{"compound": "Ni2SiO4", "space_group": "Fd-3m", "system": "Be incorporated on the Ni sublattice (Be_Ni), x_Be = 12.5%", "method": "SCAN0", "theoretical widest DOS gap near the Fermi level EF [eV]": 6.393, "theoretical highest occupied to lowest unoccupied eigenvalue gap [eV]": 6.393, "total spin moment ms of the cell [Bohr magnetons]": 14, "largest atomic spin magnetic moment [Bohr magnetons]": 1.760}
{"compound": "hexagonal diamond Si", "space_group": "P63/mmc", "system": "Ti on a lattice site (Ti_Si), 1/36 substitution", "method": "r²SCAN", "cell parameter a [Å]": 3.844, "unit-cell parameter c [Å]": 6.372, "⟨d⟩ from the doped site to its 4 NNs [Å]": 2.502, "atomic volume change ΔΩ/Ω0 [%]": 1.353}
{"compound": "Na2HgSnSe4", "space_group": "I-4", "method": "TM", "harmonic average of the effective mass of holes over crystal directions [m_0]": 0.524}
{"compound": "Ga7P2AsSb4", "space_group": "R3m", "system": "neutral P vacancy (site 2 of 2), 42-atom cell, from the pure elements", "method": "r²SCAN", "formation enthalpy [eV]": 2.5}
{"compound": "RhPdCuIn", "space_group": "F-43m", "system": "Ag incorporated on the Rh sublattice (Ag_Rh), 1/8 substitution", "method": "N12", "DOS within ~0.4 eV of EF [states/eV per atom]": 0.310}
{"compound": "ordered Sr0.25Ca0.75Zn2", "space_group": "P3m1", "system": "neutral vacant Zn site (Va_Zn) (site 2 of 4), periodic cell with 36 atoms", "method": "PBEsol", "DOS within ~0.4 eV of EF [states/eV per atom]": 0.503}
{"compound": "Sn5Si6Ge", "space_group": "P1", "method": "PBEsol", "ΔHf [eV per atom]": 0.2}
{"compound": "Nb4InGaB2", "space_group": "P-6m2", "system": "Ge substituting for In, 1 in 4", "method": "r²SCAN", "cell parameter a [Å]": 3.217, "unit-cell parameter c [Å]": 13.95, "⟨d⟩ from the doped site to its 12 NNs [Å]": 3.087, "atomic volume change ΔΩ/Ω0 [%]": -1.368}